At the DFT-r2SCAN level, a Ga atom (bonded to 5 O; 3.29 Å from the defect) at an O vacancy holding two H (charge 0; as two H on metals; the missing O was bonded to 3 Ga; nearest metals Ga at 1.9 Å, Ga at 1.9 Å, Ga at 2.1 Å, Ga at 3.1 Å and Ga at 3.6 Å) in amorphous indium gallium oxide with an atomic In:Ga ratio of 1:5 (remark: such values missed their lab check; a learned potential made the glass) shows a ⁷¹Ga NMR quadrupolar coupling parameter C_Q of 12.0 MHz and an electric field gradient asymmetry parameter of 0.28.

According to HSE06 on r²SCAN geometries, a Ga atom (bonded to 4 O; 3.88 Å from the defect) at interstitial H (charge -1; as a hydroxyl; nearest metals Ga at 2.2 Å, Ga at 2.2 Å, Zn at 2.4 Å, Ga at 2.9 Å and Ga at 3.1 Å) in amorphous gallium zinc oxide with an atomic Ga:Zn ratio of 2:1 (remark: such values missed their lab check; a learned potential made the glass; metals trap two of the electrons) has a ⁷¹Ga NMR quadrupolar coupling parameter C_Q of -12.3 MHz.

According to LAK on r²SCAN geometries, a Ga atom (bonded to 5 O; 3.00 Å from the defect) at an O vacancy holding one H (charge -1; as H on metal; the missing O was bonded to 3 Ga; nearest metals Ga at 2.0 Å, Ga at 2.0 Å, Ga at 2.6 Å, Ga at 2.7 Å and Ga at 3.0 Å) in amorphous Ga2O3 (remark: such values missed their lab check; a learned potential made the glass; metals trap two of the electrons) has a ⁷¹Ga NMR quadrupolar coupling parameter C_Q of 16.0 MHz.

At the LAK on r²SCAN geometries level, a Ga atom (bonded to 4 O at 1.82 to 1.86 Å) (the 3rd highest in coupling of 3 such) in amorphous In-Ga-Zn oxide (In:Ga:Zn = 1:4:1) (defect-free, quenched sample 5) (remark: such values missed their lab check; a learned potential made the glass) shows a ⁷¹Ga NMR quadrupolar coupling parameter C_Q of 11.1 MHz.

According to LAK on r²SCAN geometries, a Ga atom (bonded to 5 O; 3.21 Å from the defect) at an O vacancy (charge +2; the missing O was bonded to 2 Ga and 1 Zn; nearest metals Zn at 2.1 Å, Ga at 2.4 Å, Ga at 2.6 Å, Ga at 2.9 Å and Ga at 3.2 Å) in amorphous gallium zinc oxide with an atomic Ga:Zn ratio of 5:1 (remark: such values missed their lab check; a learned potential made the glass) has a ⁷¹Ga NMR quadrupolar coupling parameter C_Q of 13.0 MHz.

At the LAK on r²SCAN geometries level, a Ga atom (bonded to 5 O; 3.09 Å from the defect) at an O vacancy holding one H (charge -1; as H on metal; the missing O was bonded to 3 Ga; nearest metals Ga at 2.0 Å, Ga at 2.0 Å, Ga at 2.6 Å, In at 3.2 Å and Ga at 3.3 Å) in amorphous indium gallium oxide with an atomic In:Ga ratio of 1:2 (remark: such values missed their lab check; a learned potential made the glass; metals trap two of the electrons, and in HSE06 such forms are almost never as stable as charge +1) shows a ⁷¹Ga NMR quadrupolar coupling parameter C_Q of 15.8 MHz.